First-principles data

Calculations on a neutral Al vacancy (next to 5 As) in GaAl5N3As3 [P1] (24-atom cell) with PBEsol yield a density of states within about 0.4 eV of the Fermi level of 0.201 states/eV per atom.

Calculations on AlBNSb [P3m1] with PBEsol yield a density of states within about 0.4 eV of the Fermi level of 0.135 states/eV per atom.

With r2SCAN, we obtain for a neutral O vacancy (site 2 of 3) in Sr3OsO6 [P-1] (30-atom cell) a density of states within about 0.4 eV of the Fermi level of 0.241 states/eV per atom, a spin polarisation near the Fermi level of 99.75 %, a net spin moment of the cell of 8 μB and a largest spin moment on one atom of 1.466 μB.

Calculations on a neutral Pt vacancy (site 2 of 2) in FePt3Ni12 [I4/mmm] (32-atom cell) with r2SCAN yield a density of states within about 0.4 eV of the Fermi level of 0.934 states/eV per atom, a spin polarisation near the Fermi level of -66.74 %, a net spin moment of the cell of 26.63 μB and a largest spin moment on one atom of 3.288 μB.

Calculations on SnSi$_3$CGe$_3$ [Pm] with r2SCAN yield a density of states within about 0.4 eV of the Fermi level of 0.062 states/eV per atom.

Calculations on Au-site Ge in L10 AuCu [P4/mmm] (6.25% Ge doping) with r²SCAN+SOC yield a density of states within about 0.4 eV of the Fermi level of 0.288 states/eV per atom.

Calculations on HfIrRhSn [I$\bar{4}$m2] with r²SCAN+SOC (remark: doubtful: the average over energy may be far from the value at the Fermi level itself, and can even change the other way) yield a density of states within about 0.4 eV of the Fermi level of 0.405 states/eV per atom.

Calculations on Ag-site Cu (site 3 of 3) in ZrAg$_5$ [P4/mmm] (1 in every 20 substituted) with HISS yield a density of states within about 0.4 eV of the Fermi level of 0.441 states/eV per atom.

Calculations on a neutral Sr vacancy in Sr$_2$Au$_4$AgSn$_3$ [P$\bar{4}$m2] (30-atom supercell) with GAM yield a density of states within about 0.4 eV of the Fermi level of 0.415 states/eV per atom.

With BEEF-vdW, we obtain for Ti$_2$NiB$_2$ [P4/mbm] a density of states within about 0.4 eV of the Fermi level of 0.622 states/eV per atom.

Calculations on Bi substituting for Ru in Sr2CaRuO6 [P21/c] (1 in 4) with r²SCAN+D3(BJ) yield a density of states within about 0.4 eV of the Fermi level of 0.267 states/eV per atom, a spin polarisation near the Fermi level of 95.24 %, a net spin moment of the cell of 5 μB and a largest spin moment on one atom of 1.016 μB.

Calculations on Mg-site Pb in Mg$_2$Rh$_2$Al [P4/mbm] (1 in every 12 substituted) with HSE06 yield a density of states within about 0.4 eV of the Fermi level of 0.235 states/eV per atom.

Calculations on La$_4$PSe$_2$S [I4/mmm] with HSE06 yield a density of states within about 0.4 eV of the Fermi level of 0.382 states/eV per atom, a shear modulus (Hill average) of 43.88 GPa, a Young's modulus (Hill average) of 110.9 GPa, an elastic constant C11 of 192.4 GPa, an elastic constant C12 of 23.80 GPa and an elastic constant C13 of 21.76 GPa.

Calculations on Mg-site Au in ordered Mg$_{0.5}$Cd$_{0.5}$S$_{0.5}$Se$_{0.5}$ [P4/mmm] (1 in every 8 substituted) with r2SCAN yield a density of states within about 0.4 eV of the Fermi level of 0.100 states/eV per atom.

With WC, we obtain for Pb substituting for Mg in MgTi2Sn [P4/mmm] (1 in 8) a density of states within about 0.4 eV of the Fermi level of 1.000 states/eV per atom.

With vdW-DF2, we obtain for Ga-site Pb in Ti$_3$Ga$_2$O [P4$_1$32] (1 in every 8 substituted) a density of states within about 0.4 eV of the Fermi level of 0.453 states/eV per atom.

Calculations on O-site S (3-fold site) in AgPd$_2$AuO$_4$ [P2/m] (1 in every 12 substituted) with PBEsol (remark: doubtful: it relaxed to a cell whose proportions differ from the given one's by over 8%) yield a density of states within about 0.4 eV of the Fermi level of 0.285 states/eV per atom.

With HSE06, we obtain for C-site O in Ti$_2$AlC MAX phase [P6$_3$/mmc] (1 in every 8 substituted) a density of states within about 0.4 eV of the Fermi level of 0.292 states/eV per atom.

Calculations on Al-site Pb in TiNb$_2$Ru$_4$Al [R$\bar{3}$m] (1 in every 4 substituted) with PBEsol yield a density of states within about 0.4 eV of the Fermi level of 0.725 states/eV per atom.

Calculations on Y$_3$Pd$_2$Al$_7$ [R$\bar{3}$m] with PBEsol yield a density of states within about 0.4 eV of the Fermi level of 0.499 states/eV per atom.

Calculations on Pt substituting for Ni (site 1 of 2) in La4Ni3O8 [I4/mmm] (1 in 6) with PBEsol (remark: doubtful: the cells may be in different spin or electronic states, so their differences needn't come from the stated change) yield a density of states within about 0.4 eV of the Fermi level of 0.266 states/eV per atom, a spin polarisation near the Fermi level of -14.47 %, a net spin moment of the cell of 1.556 μB and a largest spin moment on one atom of 0.786 μB.

With PBEsol, we obtain for Ge-site Ga in V$_6$AlGe [Pm$\bar{3}$] (1 in every 4 substituted) a density of states within about 0.4 eV of the Fermi level of 1.393 states/eV per atom, a net spin moment of the cell of 0.021 μB and a largest spin moment on one atom of 0.001 μB.

With HSE06, we obtain for MgTaIr$_2$ [P4/mmm] a density of states within about 0.4 eV of the Fermi level of 0.392 states/eV per atom.

With HSE06, we obtain for Ga-site Sn in Y$_3$Pd$_4$Ga$_4$ [C2/m] (1 in every 12 substituted) a density of states within about 0.4 eV of the Fermi level of 0.444 states/eV per atom.

With r2SCAN, we obtain for P-site S in Ti$_4$CP$_2$N [P$\bar{3}$m1] (1 in every 8 substituted) a density of states within about 0.4 eV of the Fermi level of 0.375 states/eV per atom.

With HSE06, we obtain for Ni$_6$In$_2$N [P4/mmm] a density of states within about 0.4 eV of the Fermi level of 0.413 states/eV per atom.

Calculations on Ti-site Sc in ordered Zr$_{0.5}$Ti$_{0.5}$IrCoZn [P$\bar{4}$m2] (1 in every 4 substituted) with HSE06 (remark: doubtful: the average over energy may be far from the value at the Fermi level itself, and can even change the other way) yield a density of states within about 0.4 eV of the Fermi level of 0.166 states/eV per atom.

Calculations on Be12Nb [I4/mmm] with vdW-DF3-opt2 yield a density of states within about 0.4 eV of the Fermi level of 0.199 states/eV per atom.

Calculations on Hf$_4$GaSi [I422] with HISS yield a density of states within about 0.4 eV of the Fermi level of 0.462 states/eV per atom.

Calculations on Co-site Au (4-fold site) in Ti$_4$Co$_7$Ge$_6$ [Im$\bar{3}$m] (1 in every 14 substituted) with PBEsol yield a density of states within about 0.4 eV of the Fermi level of 0.847 states/eV per atom.

Calculations on a neutral Sr vacancy in Sr$_2$RhCoSi$_2$ [P$\bar{4}$m2] (24-atom supercell) with r²SCAN+rVV10 yield a density of states within about 0.4 eV of the Fermi level of 0.527 states/eV per atom.

Calculations on neutral B in an interstitial position in Zr$_2$Co$_2$Al [Immm] (30-atom supercell) with r²SCAN+rVV10+SOC yield a density of states within about 0.4 eV of the Fermi level of 0.772 states/eV per atom.